Computed values

| crystal | space group | system | theory | remark | result | measured |
|---|---|---|---|---|---|---|
| ordered Hf0.5Zr0.5O2 | P21/m | sheared by +4.5% between the [100] and [010] axes | PBE | - | average electron effective mass 0.92 mₑ | - |
| ordered LiTa0.5Nb0.5O3 | Pmm2 | sheared by +2.4% between the [010] and [001] axes | PBE | - | E(ε) − E(0) 0.901 meV per atom; shearing stress 0.936 GPa | - |
| Nb2CN | P4/mmm | +4.5% shear strain between [001] and [110] | optB88-vdW | - | ⟨v_F⟩ 7.394 10⁵ m/s; E(ε) − E(0) 9.172 meV per atom; shearing stress 5.913 GPa | - |
| GaAl3N4 | P-4m2 | -3.6% biaxial strain in the (110) plane | CHGNet 0.3.0 (machine-learned potential) | - | volume 10.6 Å³/atom | - |
| S4 Sb1 Sn1 Y1 | - | sheet | r2SCAN | doubtful | valence band maximum below the vacuum level 5.75 eV | - |
| Li2AgCl3 | Immm | +2.4% biaxial strain in the (100) plane | PBEsol | doubtful | directionally averaged hole effective mass (harmonic mean) 1.305 mₑ | - |
| Al1 Ga1 Mg1 Se4 | I-4 | pressure: 4 GPa | PBEsol | - | directionally averaged hole effective mass (harmonic mean) 0.387 mₑ | - |
| F2 O1 Sb2 Sr2 Ti2 | I4/mmm | - | WC | - | DOS near E_F (about ±0.2 eV) 0.397 states/eV per atom | - |
| ordered InGa0.5Al0.5O3 | R3 | under biaxial strain of +2% in the (0001) plane | HSE06@PBE | - | computed E_gap 3.53 eV | - |
| cubic indium(III) nitride | - | under biaxial strain of -2.4% in the (001) plane | PBEsol | - | computed E_gap 0.00 eV | unstrained InN (zincblende, F-43m): band gap 0.61 eV (direct) |
| Al2 Ba1 O6 Zr1 | R32 | pressure: 2 GPa | PET-OMAD-S (machine-learned potential) | - | lowest zone-center optical phonon frequency (negative if imaginary) -251.6 cm^-1 | - |
| Ni1 Rb2 Te2 | Immm | - | AM05 | - | computed lowest direct bandgap 0.665 eV | - |